## Ti7Co5B6 in P6/mmm
r2SCAN results
remark: the magnetic order is undecided
maximum local magnetic moment: 1.60 Bohr magnetons
saturation magnetisation μ_0M_s: 0.00 T
magnitude of the spin polarisation P at the Fermi energy: 3 %
energetic preference for ferromagnetism over the lowest-lying alternative ordering: -1 meV per magnetic atom

## VPt2Sb3 in R-3c, no. 167
r2SCAN+rVV10 results
maximum local magnetic moment: 2.03 Bohr magnetons
saturation magnetisation μ_0M_s: 0.00 T
magnitude of the spin polarisation P at the Fermi energy: 0.00 %
energetic preference for ferromagnetism over the lowest-lying alternative ordering: -21 meV per magnetic atom

## W2S5 in P1
r2SCAN+rVV10 results
atomic volume: 19.4 A^3/atom

## CuZr2MoN4 in P1, no. 1
r2SCAN results
remark: the magnetic order is undecided
maximum local magnetic moment: 0.72 Bohr magnetons
saturation magnetisation μ_0M_s: 0.00 T
magnitude of the spin polarisation P at the Fermi energy: 0.00 %
energetic preference for ferromagnetism over the lowest-lying alternative ordering: -3 meV per magnetic atom

## Cu2MgGeSe4(101) slab in I-4, no. 82
r2SCAN+rVV10 results
surface energy σ: 0.59 J/m^2

## YNiTiS5 in Pnnm, no. 58
r2SCAN+rVV10 results
calculated bandgap: 0.00 eV

## V2Fe2C3 in C2/m, no. 12
r2SCAN results
formation energy per atom: -0.18 eV atom⁻¹

## CsSrYAs2 in Cmc21, no. 36, spin polarization neglected
r2SCAN results
formation energy per atom: -1.17 eV atom⁻¹

## Re5Tc4Ge in Amm2
r2SCAN results
ρ: 16.07 g cm⁻³
E_coh per atom: 6.68 eV atom⁻¹
DOS at the Fermi level: 0.60 per eV per atom

## Fe8CoRuRh6 in Pm-3m
r2SCAN results
formation energy per atom: -0.20 eV atom⁻¹

## Cs2CuGaCl6(111) slab in Fm-3m, no. 225
r2SCAN results
ionization potential (IP): 4.96 eV

## Ba3Mn4Hg2As4 in C2/m, no. 12
r2SCAN results
magnetic moment per atom: 0.00 μB per atom

## Fe2Re4O16(S2)·12H2O in P-1, no. 2
r2SCAN+rVV10 results
atomic volume: 11.9 A^3/atom

## ScNb2N3 in Fddd, no. 70, spin polarization neglected
r2SCAN results
formation energy per atom: -1.55 eV atom⁻¹

## Ni2WAl in P-1, no. 2
r2SCAN results
formation energy per atom: -0.32 eV atom⁻¹

## VF2 in P-3m1, no. 164
r2SCAN+rVV10 results
maximum local magnetic moment: 2.25 Bohr magnetons
saturation magnetisation μ_0M_s: 0.00 T
energetic preference for ferromagnetism over the lowest-lying alternative ordering: -16.2 meV per magnetic atom